First-principles data

NH2NH coadsorbed with EtCp on Ir(111) (EtCp preadsorbed at 1.2 nm⁻²), A = 1.61 nm²; rev-vdW-DF2; shortest adsorbate-to-substrate N–Ir bond distance: 2.11 Å; nitrogen–hydrogen bond length in the adsorbate: 1.03 Å; N-N bond length of the adsorbed species: 1.45 Å